Compound; Symmetry; Method; Result
YAcWO6; P312; r²SCAN; "nearest neighbours (W–O) 1.93 Å; nearest neighbours (Y–O) 2.23 Å; nearest neighbours (Ac–O) 2.55 Å"
Li4MgGa; P6/mmm; r²SCAN; "nearest neighbours (Li–Li) 2.51 Å; nearest neighbours (Mg–Ga) 2.80 Å"
BaSnF6; R-3m; r²SCAN; "nearest neighbours (Sn–F) 1.97 Å; nearest neighbours (Ba–F) 2.79 Å"
trigonal HfNaTe2; P-3m1, no. 164; r2SCAN+rVV10; "nearest neighbours (Hf–Te) 2.91 Å; nearest neighbours (Na–Te) 3.15 Å"
monoclinic NaUF5·H2O; P21/c, no. 14; r2SCAN+U; "nearest neighbours (O–H) 0.97 Å; nearest neighbours (H–F) 1.84 Å; nearest neighbours (U–F) 2.17 Å; nearest neighbours (Na–F) 2.27 Å"
Mg5ZrAu4; P4/mmm; r²SCAN; "nearest neighbours (Mg–Au) 2.80 Å; nearest neighbours (Mg–Zr) 3.21 Å"
monoclinic Au2Cs3RbSb2; Pm, no. 6; r2SCAN+rVV10; "nearest neighbours (Au–Sb) 2.65 Å; nearest neighbours (Rb–Au) 3.61 Å; nearest neighbours (Cs–Au) 3.67 Å"
monoclinic AlFeSb6; C2/m, no. 12; r2SCAN+rVV10; "nearest neighbours (Fe–Sb) 2.53 Å; nearest neighbours (Al–Sb) 2.74 Å"